Relaxed structures from a DFT study of Zn on Al's site at the P core of the 30° Shockley partial in AlP (F-43m)

They can include metastable forms and reference structures, such as a clean host or a free molecule. Learned potentials proposed many of the starting structures, and made any amorphous part.

The defect in the dipole's cell (Al287P288Zn, charge -2, net moment 1 μB), relaxed in r2SCAN:
576
Lattice="20.7067 -18.9869 0.9243 19.6401 18.9869 -0.847 0 0 15.4947" pbc="T T T"
P 12.064 9.078 -0.366
Al 27.746 9.876 -0.303
P 16.601 5.921 -0.203
P 23.324 5.914 -0.172
Al 18.841 6.703 -0.17
Al 25.553 6.703 -0.225
P 18.817 9.073 -0.182
P 25.522 9.069 -0.227
Al 14.317 9.861 -0.248
Al 21.055 9.861 -0.176
P 14.344 12.238 -0.223
Al 23.291 13.024 -0.168
Al 23.392 3.545 -0.118
P 21.057 12.229 -0.14
Al 16.595 13.027 -0.148
P 16.656 15.398 -0.06
P 23.309 15.386 -0.093
Al 14.696 0.397 0.018
Al 21.288 0.386 0.022
Al 18.907 16.205 -0.036
P 12.543 -0.449 0.084
Al 25.947 -2.761 0.214
Al 12.549 -2.82 0.256
P 28.295 -6.704 0.368
Al 10.364 -6.081 0.443
P 10.398 -3.765 0.445
P 30.56 -3.473 0.36
Al 30.541 -5.869 0.456
P 8.103 -6.762 0.577
Al 5.887 -2.771 0.69
Al 32.831 -2.723 0.793
P 5.936 -0.425 0.848
Al 3.8 0.408 0.931
P 39.787 -0.407 1.035
Al 37.577 0.394 1.094
P 33.001 -0.367 1.179
P 4.096 2.775 1.172
Al 6.391 3.523 1.277
P 6.418 5.917 1.33
Al 33.314 3.612 1.418
P 33.353 5.974 1.458
Al 8.677 6.68 1.5
Al 10.94 9.896 1.55
P 9.251 -0.586 1.595
P 11.029 2.709 1.605
P 31.086 2.919 1.571
P 13.216 5.916 1.644
Al 28.886 6.761 1.599
P 28.872 9.116 1.617
Al 13.259 3.538 1.715
P 26.675 5.925 1.706
Al 15.461 6.702 1.722
P 15.45 9.077 1.7
Al 24.409 9.864 1.718
P 29.003 -0.42 1.848
P 17.802 2.761 1.819
P 24.513 2.757 1.824
Al 20.034 3.547 1.831
Al 26.734 3.553 1.759
P 19.97 5.917 1.774
Al 22.204 6.704 1.765
P 22.175 9.073 1.756
Al 17.695 9.864 1.753
P 17.711 12.236 1.789
P 24.404 12.229 1.751
Al 19.953 13.031 1.807
Al 11.349 0.359 1.934
Al 24.648 0.388 1.934
P 20.002 15.401 1.891
Al 22.245 16.212 1.871
P 15.742 -0.4 2.004
P 22.425 -0.407 1.966
Al 17.952 0.394 1.969
P 18.086 -16.216 2.131
Al 20.324 -15.419 2.097
P 20.329 -3.56 2.101
Al 15.852 -2.77 2.121
Al 22.562 -2.774 2.104
P 20.391 -13.044 2.17
Al 22.636 -12.259 2.181
Al 15.94 -12.238 2.226
P 15.944 -9.87 2.249
P 22.655 -9.882 2.203
Al 18.175 -9.086 2.205
Al 24.902 -9.097 2.247
P 18.153 -6.716 2.186
P 24.892 -6.722 2.215
Al 20.386 -5.93 2.169
P 13.642 -3.579 2.211
P 27.095 -3.558 2.189
Al 29.336 -2.734 2.227
Al 31.061 0.644 2.171
Al 13.678 -5.945 2.259
Al 27.138 -5.93 2.282
Al 9.23 -2.868 2.288
P 29.408 -9.91 2.378
Al 11.474 -9.117 2.373
P 11.465 -6.765 2.397
P 31.668 -6.697 2.423
Al 6.99 -5.953 2.525
Al 33.928 -5.938 2.628
P 7 -3.6 2.581
P 33.981 -3.565 2.714
Zn 7.243 0.398 2.665
Al 36.252 -2.782 2.809
P 2.732 -0.403 2.874
Al 0.534 0.401 2.927
P 36.458 -0.415 3.009
Al 34.241 0.363 3.106
P 7.558 2.722 3.181
P 34.389 2.755 3.321
Al 32.24 6.748 3.414
Al 9.804 3.465 3.475
Al 30.033 3.68 3.543
P 9.827 5.87 3.458
P 29.994 6.029 3.531
P 12.07 9.086 3.508
Al 12.064 6.695 3.559
Al 25.556 6.715 3.646
P 25.528 9.082 3.645
Al 14.319 9.871 3.626
Al 27.754 9.893 3.566
P 14.415 2.758 3.688
P 27.855 2.758 3.687
Al 16.655 3.544 3.738
P 16.599 5.917 3.672
P 23.328 5.919 3.7
Al 18.84 6.703 3.705
P 18.821 9.075 3.691
Al 21.06 9.867 3.697
P 14.341 12.249 3.653
P 21.071 12.238 3.732
Al 16.592 13.031 3.728
Al 23.308 13.04 3.703
Al 27.964 0.371 3.819
P 21.164 2.757 3.778
Al 23.389 3.549 3.753
P 16.646 15.403 3.821
P 23.361 15.407 3.777
Al 18.898 16.206 3.84
P 19.085 -0.403 3.908
P 25.741 -0.407 3.9
Al 14.558 0.392 3.904
Al 21.3 0.389 3.89
P 21.431 -16.21 4.025
Al 23.691 -15.426 4.038
Al 19.199 -2.771 4.028
P 12.334 -0.413 3.972
Al 16.973 -15.425 4.081
P 17.04 -13.047 4.149
P 23.754 -13.045 4.118
Al 19.275 -12.255 4.114
P 19.29 -9.879 4.139
Al 21.53 -9.093 4.137
P 21.513 -6.719 4.115
Al 17.03 -5.93 4.124
Al 23.755 -5.935 4.139
P 16.977 -3.562 4.06
P 23.7 -3.564 4.063
Al 12.49 -2.777 4.128
Al 25.939 -2.767 4.096
Al 26.01 -12.265 4.183
P 26.035 -9.88 4.195
Al 14.826 -9.088 4.197
P 14.806 -6.723 4.187
P 28.299 -6.7 4.242
P 30.572 -3.462 4.229
P 12.603 -9.885 4.287
Al 28.287 -9.092 4.294
Al 10.318 -5.926 4.313
Al 30.545 -5.863 4.328
P 10.274 -3.548 4.303
P 8.099 -6.736 4.446
Al 5.96 -2.743 4.568
Al 32.866 -2.751 4.656
P 6.164 -0.395 4.66
Al 3.958 0.385 4.781
Al 31.124 0.644 4.764
P 39.745 -0.405 4.919
Al 37.534 0.395 4.983
P 4.122 2.768 5.034
P 33.189 -0.429 5.074
Al 6.407 3.532 5.084
P 6.428 5.921 5.199
Al 33.337 3.619 5.283
P 33.361 5.98 5.333
Al 8.687 6.679 5.364
Al 10.942 9.898 5.423
P 11.002 2.709 5.481
P 31.128 2.9 5.457
P 13.211 5.909 5.52
Al 28.881 6.773 5.481
P 28.868 9.127 5.492
Al 13.243 3.527 5.596
Al 26.724 3.558 5.61
P 19.97 5.916 5.647
P 26.671 5.93 5.575
Al 15.457 6.699 5.596
Al 22.204 6.703 5.637
P 15.45 9.075 5.571
P 22.175 9.072 5.63
Al 17.695 9.863 5.626
Al 24.408 9.862 5.593
P 24.401 12.226 5.628
P 17.802 2.761 5.692
P 24.505 2.758 5.694
Al 20.034 3.546 5.705
P 17.715 12.236 5.659
Al 19.958 13.033 5.676
Al 22.257 16.217 5.728
P 15.731 -0.401 5.836
P 22.404 -0.409 5.847
P 29.181 -0.357 5.753
Al 17.944 0.392 5.821
Al 24.618 0.388 5.817
P 20.013 15.404 5.756
Al 11.215 0.369 5.93
P 18.076 -16.216 6.004
Al 20.317 -15.419 5.969
P 20.389 -13.043 6.043
Al 20.384 -5.931 6.046
P 20.324 -3.561 5.979
Al 15.838 -2.769 5.982
Al 22.557 -2.775 5.981
Al 22.635 -12.254 6.052
Al 15.946 -12.233 6.1
P 15.945 -9.866 6.127
P 22.658 -9.877 6.076
Al 18.176 -9.084 6.08
Al 24.905 -9.092 6.121
P 18.151 -6.714 6.064
P 24.901 -6.714 6.089
Al 13.672 -5.937 6.121
P 13.625 -3.572 6.057
P 27.12 -3.538 6.06
Al 29.365 -2.698 6.1
Al 11.468 -9.101 6.222
P 11.453 -6.745 6.218
Al 27.148 -5.916 6.155
P 29.411 -9.911 6.251
P 31.667 -6.696 6.298
Al 9.213 -2.845 6.341
Al 6.988 -5.965 6.408
Al 33.926 -5.936 6.511
P 6.991 -3.617 6.483
P 33.972 -3.563 6.611
Al 36.241 -2.775 6.692
P 9.249 -0.559 6.743
P 2.761 -0.394 6.692
Al 7.147 0.38 6.685
Al 0.555 0.402 6.767
P 36.423 -0.405 6.919
Al 34.206 0.413 7.039
P 7.505 2.739 7.055
P 34.395 2.784 7.205
P 9.812 5.858 7.334
Al 32.235 6.757 7.283
Al 9.799 3.45 7.357
Al 30.009 3.636 7.392
P 29.999 5.998 7.394
Al 12.055 6.687 7.432
P 12.066 9.08 7.382
Al 27.746 9.884 7.443
P 16.601 5.921 7.546
Al 25.553 6.705 7.522
P 25.523 9.072 7.52
Al 14.318 9.863 7.499
P 14.346 12.24 7.524
Al 27.985 0.416 7.636
P 14.425 2.756 7.561
P 27.824 2.781 7.55
Al 23.39 3.546 7.63
Al 16.657 3.55 7.61
P 23.324 5.915 7.575
Al 18.841 6.705 7.578
P 18.819 9.076 7.565
Al 21.058 9.866 7.571
P 21.064 12.236 7.607
Al 16.597 13.028 7.599
Al 23.299 13.033 7.577
P 25.767 -0.398 7.747
P 21.162 2.755 7.654
P 16.66 15.4 7.687
P 23.332 15.401 7.653
Al 18.914 16.206 7.709
P 12.469 -0.423 7.832
P 19.055 -0.401 7.785
Al 14.642 0.39 7.777
Al 21.279 0.386 7.77
P 21.437 -16.21 7.89
Al 23.696 -15.423 7.892
P 16.958 -3.556 7.932
P 23.707 -3.56 7.933
Al 19.185 -2.769 7.901
Al 16.982 -15.419 7.961
P 17.044 -13.043 8.024
P 23.755 -13.044 7.985
Al 19.278 -12.253 7.988
P 19.295 -9.878 8.012
Al 21.533 -9.092 8.01
P 21.518 -6.719 7.987
Al 17.018 -5.925 7.997
Al 23.759 -5.932 8.011
Al 12.515 -2.791 8.005
Al 25.948 -2.76 7.962
Al 26.012 -12.269 8.05
P 26.035 -9.884 8.068
Al 14.816 -9.082 8.07
P 14.79 -6.714 8.059
P 28.296 -6.705 8.116
P 30.561 -3.473 8.107
P 12.585 -9.865 8.155
Al 28.286 -9.096 8.166
Al 10.355 -6.028 8.196
Al 30.541 -5.869 8.204
P 10.357 -3.707 8.202
P 8.104 -6.754 8.322
Al 5.92 -2.764 8.441
Al 32.831 -2.723 8.54
P 5.99 -0.391 8.606
Al 3.819 0.409 8.674
P 39.797 -0.406 8.782
Al 37.584 0.394 8.841
P 33 -0.368 8.926
P 4.088 2.778 8.915
Al 6.372 3.535 8.981
P 6.42 5.919 9.077
Al 33.314 3.613 9.163
P 33.353 5.975 9.201
Al 8.682 6.675 9.241
P 31.086 2.92 9.317
Al 28.886 6.762 9.345
Al 10.94 9.894 9.297
P 11.018 2.708 9.353
P 13.212 5.912 9.392
P 15.449 9.076 9.447
P 28.871 9.118 9.362
Al 13.252 3.533 9.463
Al 26.734 3.553 9.506
P 19.967 5.915 9.522
P 26.675 5.926 9.452
Al 15.458 6.7 9.469
Al 22.201 6.702 9.512
P 22.173 9.071 9.504
Al 17.694 9.864 9.5
Al 24.406 9.861 9.465
P 17.712 12.236 9.536
P 24.399 12.225 9.5
P 29.003 -0.42 9.594
P 17.797 2.759 9.567
P 24.513 2.757 9.571
Al 20.03 3.545 9.579
Al 19.955 13.031 9.553
P 20.007 15.403 9.638
Al 22.251 16.21 9.614
P 9.195 -0.579 9.681
P 22.425 -0.407 9.709
Al 11.29 0.36 9.729
Al 17.934 0.392 9.717
Al 24.647 0.388 9.679
Al 20.328 -15.42 9.841
P 20.328 -3.561 9.844
Al 22.561 -2.774 9.85
P 15.717 -0.399 9.757
P 18.09 -16.216 9.878
P 20.392 -13.045 9.916
Al 22.637 -12.259 9.925
Al 18.175 -9.085 9.95
P 18.152 -6.716 9.93
Al 20.386 -5.93 9.915
P 27.095 -3.559 9.936
Al 15.837 -2.767 9.869
Al 31.061 0.644 9.917
Al 15.94 -12.237 9.971
P 15.943 -9.87 9.993
P 22.656 -9.882 9.95
Al 24.902 -9.097 9.994
P 24.892 -6.722 9.963
Al 13.67 -5.933 10.007
Al 27.138 -5.93 10.029
P 13.623 -3.565 9.956
Al 29.336 -2.734 9.974
P 29.409 -9.915 10.126
Al 11.47 -9.103 10.118
P 11.454 -6.747 10.145
Al 9.215 -2.854 10.108
P 31.668 -6.699 10.171
Al 6.986 -5.97 10.273
P 6.993 -3.619 10.339
Al 33.928 -5.939 10.375
P 33.981 -3.566 10.461
Al 7.246 0.38 10.506
Al 36.252 -2.783 10.554
P 2.749 -0.401 10.621
Al 0.541 0.4 10.674
P 36.457 -0.415 10.753
Al 34.24 0.363 10.851
P 7.52 2.732 10.926
P 34.39 2.755 11.066
Al 9.809 3.445 11.226
P 9.815 5.852 11.21
Al 32.241 6.745 11.157
Al 30.032 3.679 11.289
P 29.994 6.028 11.277
Al 12.057 6.683 11.307
P 12.065 9.076 11.257
Al 27.754 9.885 11.314
P 14.407 2.749 11.438
P 27.854 2.758 11.433
P 16.595 5.912 11.42
P 23.327 5.917 11.447
Al 25.556 6.713 11.393
P 18.818 9.072 11.439
P 25.527 9.079 11.392
Al 14.314 9.865 11.373
Al 21.057 9.864 11.445
P 14.338 12.244 11.4
P 21.164 2.756 11.524
Al 16.649 3.539 11.487
Al 23.389 3.548 11.5
Al 18.836 6.7 11.452
P 21.067 12.236 11.48
Al 16.589 13.028 11.475
Al 23.305 13.033 11.452
P 23.35 15.405 11.531
P 19.088 -0.404 11.646
P 25.741 -0.407 11.646
Al 21.302 0.388 11.633
Al 27.964 0.371 11.566
P 16.643 15.401 11.567
Al 18.894 16.205 11.585
Al 14.548 0.384 11.674
P 21.431 -16.211 11.773
Al 16.973 -15.426 11.827
Al 23.686 -15.422 11.783
P 16.978 -3.564 11.8
P 23.699 -3.565 11.808
Al 19.2 -2.772 11.772
Al 25.939 -2.767 11.842
P 12.314 -0.411 11.773
P 17.04 -13.047 11.894
P 23.752 -13.044 11.865
Al 19.275 -12.255 11.859
Al 26.007 -12.265 11.929
P 19.29 -9.88 11.884
P 26.034 -9.881 11.942
Al 14.827 -9.09 11.94
Al 21.53 -9.093 11.883
P 14.806 -6.726 11.926
P 21.513 -6.72 11.86
Al 17.031 -5.932 11.868
Al 23.754 -5.935 11.885
Al 12.489 -2.775 11.89
P 12.603 -9.888 12.025
Al 28.287 -9.094 12.041
P 28.298 -6.702 11.989
P 30.572 -3.463 11.976
Al 10.32 -5.935 12.083
Al 30.544 -5.864 12.076
P 10.276 -3.557 12.103
P 8.1 -6.745 12.195
Al 5.954 -2.787 12.315
Al 32.865 -2.752 12.403
P 6.153 -0.414 12.459
Al 31.123 0.644 12.51
Al 3.924 0.392 12.552
P 39.74 -0.406 12.659
Al 37.53 0.395 12.726
P 33.188 -0.429 12.82
P 4.107 2.768 12.788
Al 6.38 3.537 12.86
P 6.423 5.92 12.948
Al 33.337 3.618 13.028
P 33.361 5.978 13.077
Al 8.683 6.677 13.115
P 10.979 2.675 13.249
P 31.127 2.9 13.204
Al 28.881 6.767 13.229
P 28.869 9.12 13.24
Al 10.94 9.895 13.17
Al 13.235 3.509 13.345
P 13.2 5.893 13.269
P 26.671 5.927 13.323
Al 15.449 6.69 13.343
P 15.444 9.067 13.319
Al 24.406 9.856 13.34
P 17.806 2.759 13.437
P 24.505 2.757 13.441
Al 26.724 3.556 13.357
P 19.97 5.915 13.394
Al 22.204 6.701 13.384
P 22.172 9.069 13.377
Al 17.69 9.858 13.373
P 17.709 12.231 13.407
P 24.396 12.219 13.377
Al 19.951 13.028 13.424
P 29.18 -0.357 13.5
Al 20.037 3.546 13.451
P 20.001 15.399 13.503
Al 22.241 16.212 13.482
P 15.761 -0.408 13.577
P 22.406 -0.41 13.591
Al 17.965 0.392 13.564
Al 24.62 0.388 13.563
Al 20.316 -15.418 13.718
P 20.326 -3.562 13.723
Al 15.853 -2.776 13.729
Al 22.558 -2.775 13.726
P 18.075 -16.216 13.752
P 20.387 -13.043 13.79
Al 22.632 -12.253 13.801
Al 15.946 -12.235 13.845
P 22.656 -9.877 13.823
Al 18.176 -9.085 13.826
P 18.152 -6.716 13.809
P 24.9 -6.714 13.835
Al 20.385 -5.931 13.791
P 13.644 -3.587 13.8
P 27.119 -3.538 13.807
Al 29.365 -2.698 13.847
Al 11.225 0.348 13.772
P 15.945 -9.868 13.872
Al 24.904 -9.092 13.868
Al 13.682 -5.951 13.867
Al 27.147 -5.916 13.902
P 29.409 -9.914 13.999
Al 11.475 -9.124 13.967
P 11.468 -6.774 13.964
P 31.665 -6.698 14.045
Al 9.205 -2.898 14.142
Al 6.986 -5.985 14.155
P 6.979 -3.636 14.239
Al 33.924 -5.938 14.258
P 33.97 -3.564 14.358
Al 36.239 -2.776 14.439
P 2.734 -0.399 14.446
Al 0.534 0.403 14.513
Al 7.1 0.39 14.509
P 36.421 -0.406 14.664
P 9.214 -0.596 14.816
Al 34.204 0.413 14.785
P 7.498 2.74 14.812
P 34.393 2.785 14.952
Al 32.237 6.748 15.031
Al 9.795 3.458 15.12
Al 30.009 3.634 15.14
P 9.808 5.861 15.086
P 29.999 5.995 15.142
Al 12.054 6.686 15.182
P 14.432 2.756 15.307
P 27.824 2.779 15.298
Al 27.985 0.415 15.384
P 21.165 2.755 15.401
Al 16.664 3.552 15.355
P 19.067 -0.402 15.531
P 25.766 -0.398 15.494
P 21.432 -16.209 15.641
Al 19.193 -2.77 15.648
Al 16.98 -15.418 15.709
Al 23.692 -15.423 15.658
P 23.752 -13.044 15.734
Al 19.277 -12.252 15.736
P 21.517 -6.718 15.735
Al 17.025 -5.93 15.745
P 16.969 -3.561 15.679
P 23.707 -3.56 15.68
P 17.043 -13.042 15.771
Al 26.008 -12.269 15.805
P 19.294 -9.878 15.76
P 26.033 -9.884 15.815
Al 14.82 -9.089 15.817
Al 21.532 -9.091 15.758
P 14.798 -6.723 15.806
Al 23.758 -5.932 15.758
P 12.59 -9.876 15.904
Al 28.284 -9.095 15.914
